Computed values

DFT-HSE06 predicts that Mo2WTe2O15 (No. 1) has a total magnetic moment per atom of 0.0 μB per atom.
DFT-r2SCAN gives OsPt2S6 (No. 12) (remark: the magnetic order is undecided) a total magnetic moment per atom of 0.0 μB per atom.
DFT-HSE06 gives MgSrSbH (No. 156) a total magnetic moment per atom of 0.0 μB per atom.
DFT-r2SCAN gives Ga4Al2O9 (C2/m) a total magnetic moment per atom of 0.0 μB per atom.
DFT-r2SCAN gives BeHCl (No. 24) a total magnetic moment per atom of 0.0 μB per atom.
DFT-PBEsol gives ZrCu3Se4 (No. 215) a total magnetic moment per atom of 0.0 μB per atom.
r2SCAN+D4 gives BiPtI (P3m1) a total magnetic moment per atom of 0.0 μB per atom.
r2SCAN+rVV10 predicts that Tl3K3As2 (No. 189) has a total magnetic moment per atom of 0.0 μB per atom.
r2SCAN+rVV10 gives Ba2KNH2 (No. 166) a total magnetic moment per atom of 0.0 μB per atom.
DFT-HSE06 gives MgThAsN (No. 129) a total magnetic moment per atom of 0.0 μB per atom.
DFT-PBEsol predicts that PtPd3Li2H2 (No. 123) has a total magnetic moment per atom of 0.0 μB per atom.
DFT-r2SCAN gives PtLu (No. 62) a total magnetic moment per atom of 0.0 μB per atom.